DFT results

compound; symmetry; case; method; remark; isotropic ¹¹⁹Sn hyperfine coupling constant A_iso [MHz]; A_dip(¹¹⁹Sn) (A∥ = A_iso + 2A_dip) [MHz]
rutile SnO2; No. 136; tantalum–zinc defect pair (Ta_{Sn}–Zn_{Sn}), charge +1, spin 1, about C1 symmetry, nucleus: Sn with 6 O at 2.01 to 2.15 Å, 2.15 Å from the atom with the most spin, mean of 2 alike; r2SCAN on HSE06 geometries; the isotropic part lacks core polarization; 78.1; 2.92